Q: What does DFT-PBEsol give for MgNi2Si2 in I4/mmm?
A: The calculated band gap is 0.00 eV.